Computed values

Formula & Space group & Case & Method & Density of states within about 0.2 eV of the Fermi energy [states/eV per atom] & Electron spin polarization in an energy window around EF [%] & Largest local spin magnetic moment μ_spin [μ_B] \\
\hline
Pb3Cd2ZnV & C2/m, no. 12 & keeping the VZnCd2Ga3 lattice & r2SCAN meta-GGA & 0.519 & 39.86 & 1.948 \\